PET-OMat-S (machine-learned potential) predicts that PtMn<sub>2</sub>Cr in #123 has a bulk modulus B of 120 GPa.
AM05 predicts that Au<sub>3</sub>Rb<sub>5</sub>O<sub>2</sub>(100) in #55 (11.0 Å film) has a conduction band minimum below the vacuum level of 1.66 eV.